We ran r2SCAN+rVV10 on Mg/Sb co-substituted rutile TiO₂ (1 Mg and 2 Sb per 16 f.u., each replacing one Ti) (lowest-energy configuration in the search, zero-stress geometry, symmetry Cm) (remark: not checked against measurements; the rutile cell can't hold a distortion that may lower it; its symmetry isn't settled) and found that its largest deviation of O from its ideal lattice site is 0.08 Å.